Computed values

crystal	system	functional	remark	result
low-cristobalite SiO2 (101) facet terminated by single silanols at 4.9/nm²	O atom (in C2H6AlO3; bonded to 2 O) of the adsorbed product of the step O-AlMe2* + O3 → O-AlMe(CH2-OOOH)* (earlier: AlMe3 monomer binds at O-H and loses Me as CH4), coverage 0.61 per nm²	r2SCAN on r2SCAN+rVV10 geometries	the product may have lower forms	ground-state partial charge on O from Bader analysis -0.05 e
amorphous Al2O3 bearing 7.2 OH groups per square nanometer	O atom (in CHO2; bonded to C, and to Al of the surface) of reacted HCOOH (split into CHO2 (on Al) and H (on O)), coverage 0.90 per nm²	r2SCAN on r2SCAN+rVV10 geometries	one small patch, and a learned potential made the glass; the surface is metastable, as it has a lower form; other products may be lower	ground-state partial charge on O from Bader analysis -1.34 e; net Bader charge of the core-ionized oxygen atom, core-hole charge included -0.75 e; Bader electrons gained by the adsorbate upon core-hole creation (overestimates the charge transfer) 0.12
monoclinic hafnium dioxide	pair made of an O-site vacancy and a Si dopant on a Hf site, charge -2, on the O site with 3 Hf at 2.04 to 2.14 Å	DFT-r2SCAN	-	net Bader charge of one oxygen atom located 3.1 Å from the center of the defect, for the lower-valued of 2 kinds of site there -1.38 e; Bader charge on a single O atom at 3.1 Å from the defect centre, the higher of 2 distinct values there -1.30 e; O Bader charge (mean of 2 atoms, 3.6 Å from defect centre) -1.31 e; atoms-in-molecules (AIM) charge of one oxygen atom 3.7 Å from the defect's center -1.37 e; atoms-in-molecules (AIM) charge of one hafnium atom 3.9 Å from the defect's center 2.64 e; atoms-in-molecules (AIM) charge of one hafnium atom 4.0 Å from the defect's center 2.64 e
bare a-InGaZnO4 surface	surface O atom (bonded to Ga and 2 Zn; 2.6 Å below the adsorbate-free surface's top heavy atom) beside intact adsorbed Ru(EtCp)2, coverage 0.86 per nm²	r2SCAN on r2SCAN+rVV10 geometries	one small patch, and a learned potential made the glass; a bond of the surface opens	ground-state partial charge on O from Bader analysis -1.27 e; net Bader charge of the core-ionized oxygen atom, core-hole charge included -0.79 e
monoclinic zirconium oxide	O interstitial, charge +2	DFT-r2SCAN	-	atoms-in-molecules (AIM) charge of one oxygen atom 0.0 Å from the defect's center -0.16 e; O Bader charge (mean of 2 atoms, 1.5 Å from defect centre) -0.70 e; atoms-in-molecules (AIM) charge of one zirconium atom 2.3 Å from the defect's center 2.63 e; O Bader charge (mean of 2 atoms, 2.4 Å from defect centre) -1.27 e; atoms-in-molecules (AIM) charge of one zirconium atom 2.6 Å from the defect's center 2.68 e; atoms-in-molecules (AIM) charge of one oxygen atom 2.7 Å from the defect's center -1.35 e